Calculated properties

regular C-C bond with added 2 F near the interface of SiO2 on the polar faces of 4H-SiC (model 4), depth 1.1 Å in the 4H-SiC, SiO2 on Si-face (0001), interface 1
functional: HSE
remark: one site in one model; the passivant doesn't stay bonded at the defect; the defect moves or rebonds away from this site; this method missed its lab check
+2/+1 trap level above the valence band edge of 4H-SiC: 0.09 eV
+1/0 trap level above the valence band edge of 4H-SiC: 0.26 eV
0/-2 trap level above the valence band edge of 4H-SiC: 1.81 eV

amorphous phase of In-Ga-Zn-O with 2:3:1 cation stoichiometry, Ga atom (bonded to 4 O; 3.11 Å from the defect) at interstitial H (charge +1; as a hydroxyl; nearest metals In at 2.7 Å, In at 2.8 Å, In at 2.9 Å, In at 2.9 Å and In at 3.0 Å)
functional: HSE06 on r2SCAN geometries
remark: such values missed their lab check; a learned potential made the glass; the sign means little, as η is near 1
⁷¹Ga quadrupolar coupling constant C_Q: -11.1 MHz

amorphous Ga-Zn oxide (Ga:Zn = 1:5), O atom (bonded to 4 Zn; 2.95 Å from the defect) at interstitial H (charge -1; as H on metal; nearest metals Zn at 1.7 Å, Zn at 2.0 Å, Zn at 2.2 Å, Zn at 3.0 Å and Ga at 3.2 Å)
functional: r²SCAN
remark: not checked against measurements; a learned potential made the glass; usually not the lowest form at this charge; without the cell's charged background, about 0.2 eV higher per unit of positive charge; with the core hole its sign may differ
initial-state chemical shift of the O 1s binding energy from its mean in the defect-free film: -0.37 eV
initial-state oxygen 1s core-electron binding energy minus that of the same atom without the defect: -0.18 eV

bcc Mo(110) roughened by a half-monolayer strip of its own atoms between two straight steps, neighbouring steps ca. 12.9 Å apart, surface area 70 Å² per cell
functional: r²SCAN
remark: not checked against measurements
fraction of reflected electrons with conserved in-plane wavevector: 0.42
fraction of electrons undergoing interband reflection: 0.21

gaseous SnMe3(OPh)
functional: PBE0-D3(BJ)
Sn-C bond length (central atom to ligand): 2.138 Å
Sn-O bond length (central atom to ligand): 2.008 Å
IAO atomic charge at the Sn center: 1.37 e
net atomic charge of the central tin atom by Bader partitioning: 1.80 e

amorphous phase of In-Ga-Zn-O with 3:1:1 cation stoichiometry, O atom (bonded to 4 In; 3.29 Å from the defect) at an O vacancy (charge 0; the missing O was bonded to 2 In and 1 Zn; nearest metals In at 1.3 Å, In at 2.2 Å, Zn at 2.8 Å, Ga at 3.2 Å and In at 3.5 Å)
functional: LAK on r2SCAN geometries
remark: such values missed their lab check; a learned potential made the glass; includes a lasting rearrangement of the glass
¹⁷O C_Q: 2.40 MHz

Ba-substituted perovskite SrTiO3 (1 Ba on Sr sites per 4 formula units), (111) film at -2% biaxial strain, space group Pm, pseudocubic axes a ≤ b ≤ c, single domain at 0 K and fixed strain
functional: GGA-PBEsol
remark: the same calculation in r2SCAN+rVV10 missed its lab check; functionals disagree on how polar it is; for one orientation of the dopants; the cell is polar, so this may be a frozen ferroelectric's response; omits the quantum motion that keeps real SrTiO3 non-polar
lowest principal static k-value: 199
intermediate principal static dielectric constant: 210
static relative permittivity εr (maximum principal value): 256

the gas-phase dissociative ionization e⁻ + SnS2 → SnS + S⁺ + 2 e⁻
functional: PBE0-D3(BJ)//ωB97X-D3(BJ)
remark: not checked against measurements
thermochemical threshold at 0 K: 12.85 eV

CHCHCCHC* + O* → CCHCCHC* + OH* on Ni(111)
functional: RPBE//rev-vdW-DF2
Ea relative to separately adsorbed reactants: 1.61 eV

single Ru-for-Al substitution 4.9 Å under the mixed Al–Sc termination of Al3Sc(111)
functional: RPBE on rescaled rev-vdW-DF2 geometries
remark: the same calculation in rev-vdW-DF2 missed its lab check on pure metals
reaction energy ΔE for host + Ru(s) → Ru-substituted host + Al(s): -0.17 eV

BaSn3 (space group P63/mmc), r2SCAN structure
functional: r2SCAN + spin-orbit coupling
areal ballistic conductance for transport normal to the (0001) plane: 0.636 ×10¹⁵ S/m²
areal ballistic conductance for transport normal to the (10-10) plane: 0.174 ×10¹⁵ S/m²
areal ballistic conductance for transport normal to the (11-20) plane: 0.178 ×10¹⁵ S/m²
areal ballistic conductance for transport normal to the (10-11) plane: 0.501 ×10¹⁵ S/m²

P at the coincidence interface of Mo(110) with bcc Ta(110), most stable site, one solute atom per 0.63 nm², matched at 9:8 surface cells, rotated by 19.5°, Ta strained by 1.1% and 1.1%
functional: r²SCAN
remark: an idealized interface, with no sites tried inside the Ta; an atom of the conductor has entered the other material
r_min(P–Mo) measured from the solute: 2.49 Å
r_min(P–Ta) measured from the solute: 2.53 Å
QTAIM charge of the P solute: -1.42 e
Voronoi volume of the P solute: 14.6 Å^3